| compound | case | theory | remark | oxygen-17 quadrupolar coupling C_Q [MHz] |
|---|---|---|---|---|
| low-density non-crystalline InGaZnO₄ (mass density 4.75 g/cm³) | O atom (bonded to 2 In and 1 Ga; 3.79 Å from the defect) at an O vacancy holding two H (charge +2; as one H on metal and a hydroxyl; the missing O was bonded to 1 In and 3 Zn; nearest metals Zn at 1.9 Å, In at 1.9 Å, Zn at 2.0 Å, Zn at 3.1 Å and Zn at 3.2 Å) | HSE06 on r²SCAN geometries | such values missed their lab check; a learned potential made the glass | 6.11 |